Task: estimate the result of a collision-limit estimate on ωB97M-V//PBE0-D3(BJ) for the gas-phase reaction [Zr(SiH3)4]2 → 2 Zr(SiH3)4 (remark: not checked against measurements; unsure, as CCSD(T) disagrees; a species has a lower, rearranged form).
Answer: log10 of an upper bound on the high-pressure rate constant in s⁻¹ (200 °C) -21.2, log10 of an upper bound on the high-pressure rate constant in s⁻¹ (300 °C) -13.3 and log10 of an upper bound on the high-pressure rate constant in s⁻¹ (400 °C) -7.8

Q: What does a collision-limit estimate on CCSD(T)//PBE0-D3(BJ) give for the gas-phase reaction NiBr2 → NiBr + Br (remark: not checked against measurements; the program warned about an electronic state)?
A: The log10 of an upper bound on the high-pressure rate constant in s⁻¹ (200 °C) is -18.2, the log10 of an upper bound on the high-pressure rate constant in s⁻¹ (300 °C) is -12.1 and the log10 of an upper bound on the high-pressure rate constant in s⁻¹ (400 °C) is -7.9.

Q: What does a collision-limit estimate on CCSD(T)//PBE0-D3(BJ) give for the gas-phase reaction GeMe3(O2CH) → GeMe3 + O2CH (remark: not checked against measurements; a large T1 diagnostic; the program warned about an electronic state)?
A: The log10 of an upper bound on the high-pressure rate constant in s⁻¹ (200 °C) is -30.7, the log10 of an upper bound on the high-pressure rate constant in s⁻¹ (300 °C) is -22.0 and the log10 of an upper bound on the high-pressure rate constant in s⁻¹ (400 °C) is -15.9.

Task: estimate the result of a collision-limit estimate on PBE0-D3(BJ) for the gas-phase reaction Hf(NHtBu)(OMe)3 → Hf(OMe)3 + NHtBu (remark: not checked against measurements).
Answer: log10 of an upper bound on the high-pressure rate constant in s⁻¹ (200 °C) -22.9, log10 of an upper bound on the high-pressure rate constant in s⁻¹ (300 °C) -15.2 and log10 of an upper bound on the high-pressure rate constant in s⁻¹ (400 °C) -9.9

Task: estimate the result of a collision-limit estimate on CCSD(T)//PBE0-D3(BJ) for the gas-phase reaction HfBr(OMe)3 → Hf(OMe)3 + Br (remark: not checked against measurements).
Answer: log10 of an upper bound on the high-pressure rate constant in s⁻¹ (200 °C) -32.5, log10 of an upper bound on the high-pressure rate constant in s⁻¹ (300 °C) -23.7 and log10 of an upper bound on the high-pressure rate constant in s⁻¹ (400 °C) -17.5

Task: estimate the result of a collision-limit estimate on CCSD(T)//PBE0-D3(BJ) for the gas-phase reaction [Sc(OMe)3]2 → 2 Sc(OMe)3 (remark: not checked against measurements).
Answer: log10 of an upper bound on the high-pressure rate constant in s⁻¹ (200 °C) -11.1, log10 of an upper bound on the high-pressure rate constant in s⁻¹ (300 °C) -5.7 and log10 of an upper bound on the high-pressure rate constant in s⁻¹ (400 °C) -1.9

Task: estimate the result of a collision-limit estimate on PBE0-D3(BJ) for the gas-phase reaction Ni(C5Me5)2 → Ni(C5Me5) + C5Me5 (remark: not checked against measurements; a ground state's spin is unsure).
Answer: log10 of an upper bound on the high-pressure rate constant in s⁻¹ (200 °C) -17.9, log10 of an upper bound on the high-pressure rate constant in s⁻¹ (300 °C) -11.1 and log10 of an upper bound on the high-pressure rate constant in s⁻¹ (400 °C) -6.3

Task: estimate the result of a collision-limit estimate on ωB97M(2)//PBE0-D3(BJ) for the gas-phase reaction [AlMe2(SMe)]2 → 2 AlMe2(SMe) (remark: not checked against measurements).
Answer: log10 of an upper bound on the high-pressure rate constant in s⁻¹ (200 °C) 1.6, log10 of an upper bound on the high-pressure rate constant in s⁻¹ (300 °C) 4.9 and log10 of an upper bound on the high-pressure rate constant in s⁻¹ (400 °C) 7.1